First-principles data

Ca4N2BrI(11-20) (space group R-3m, #166), thickness t = 9.3 Å / HSE06 / surface energy 0.73 J/m2
Ge2Si(100) (space group C2, #5), H-terminated 8.3 Å slab / HISS / calculated smallest direct gap 2.629 eV
PtLaSiGe (space group Amm2, #38) / PET-MAD-S 1.6 (machine-learned potential) / transverse speed of sound in a polycrystal 2.223 km/s / elastic Debye temperature 270.3 K
SnGe4S2Se3 (space group R3m) / MACE-MPA-0 (machine-learned potential) / formation energy -0.25 eV/atom
PbClBr (space group Pnma), In substituting for Pb, 1 in 8 / HSE06 / lattice constant a 7.961 Å / lattice constant b 4.566 Å / lattice constant c 9.633 Å / mean distance from the doped site to its 9 nearest neighbours 3.324 Å / change in volume per atom 1.023 %
ReRb2Cl6(111) (space group Fm-3m, #225), thickness t = 17.2 Å / r2SCAN (remark: not the ground state) / ionization energy 5.80 eV
TiHfGe2O8 (space group P2, #3), neutral H in an interstitial position (H(i)), 24-site supercell, all Δμ = 0 relative to the elemental phases / PBEsol / formation energy 0.78 eV
NiCo5PdMn (space group Amm2, #38) / PBEsol / formation energy 0.09 eV/atom
Hf5SSe9 (space group P3m1), neutral Se vacancy (site 3 of 9), 45-atom cell / r2SCAN+D3(BJ) / mean outward shift of the defect site's first shell of neighbours 0.324 Å / largest shift of a host atom 0.347 Å
Ag4Ta (space group I4/m, #87) / optB86b-vdW / volume 17.0 Å³/atom
Ca2HfIr3 (space group P63/mmc), (10-10) surface, 4.9 Å film / PBEsol / surface energy 1.48 J/m2
Ba2Zn2Al (space group C2/m) / PBEsol / volume 28.0 Å³/atom
Sn3Mg4Ba2Sb (space group P-4m2, #115), neutral Sb vacancy (V(Sb)), 40 atoms per supercell / r2SCAN+SOC / density of states within about 0.4 eV of the Fermi level 0.213 states/eV per atom
Ca2MgCu4 (space group I4/mcm) / r2SCAN / lattice constant a 7.464 Å / lattice constant c 10.29 Å / density 4.156 g/cm³ / mean distance to the nearest neighbour 2.594 Å / shortest distance between two atoms 2.355 Å
V3C2Si (space group P63/mmc), neutral V vacancy (6-fold site), 48-atom cell, from the pure elements / r2SCAN / formation energy 4.62 eV
Ti3Zn2Ga (space group Cmmm), (100) surface, 5.9 Å film / LDA (remark: doubtful: it includes the strain energy of another functional's geometry) / surface energy 2.03 J/m2